[r2SCAN molecular dynamics] Si(100)-(2×1), with one F on each dimer atom, one impact of a neutral 25 eV Xe atom, incident along the normal, aimed at a point 0.1 Å from the highest Si atom, on a line that passes 0.59 Å from F 1.5 Å above the top and 0.10 Å from Si at the top, slab at 0 K, depths below the host's highest atom, negative above it (remark: one trajectory, not a mean): potential energy gain after 60.7 fs = 3.90 eV, potential energy gain after 76.7 fs = 6.99 eV, potential energy gain after 131.9 fs = 16.09 eV, potential energy gain after 257.3 fs = 16.02 eV, potential energy gain after 374.3 fs = 14.50 eV, potential energy gain after 440.3 fs = 12.52 eV